Calculated properties

HSE06 predicts that the N_C–C_Si center in 4H-carborundum (P6_3mc) (most stable configuration of each charge state) (remark: not checked against measurements) has a formation energy relative to the unstrained crystal at -1.5% hydrostatic volume strain, defect charge 0 of -168 meV, a formation energy relative to the unstrained crystal at +1.5% hydrostatic volume strain, defect charge 0 of 160 meV, a strain-induced shift in formation energy under -2% in-plane biaxial strain on (001), charge state q = 0 of -284 meV, a strain-induced shift in formation energy under +2% in-plane biaxial strain on (001), charge state q = 0 of 195 meV, a strain-induced shift in formation energy for the lowest-energy defect orientation, uniaxial stress along [100], -1% strain, q = 0 of -167 meV and a strain-induced shift in formation energy for the lowest-energy defect orientation, uniaxial stress along [100], +1% strain, q = 0 of -17 meV.
r²SCAN gives B at the coincidence interface of Cu(111) with Ta-terminated rock-salt TaN(111) (substituting on the most compressed Cu site, one solute atom per 0.72 nm², matched at 13:9 surface cells, rotated by 13.9°, TaN strained by -2.3% and -2.3%) (remark: not checked against measurements; an idealized interface, with no sites tried inside the TaN; the partner has distorted) an E_seg relative to an interstitial site in bulk Cu (negative if bound) of -1.81 eV.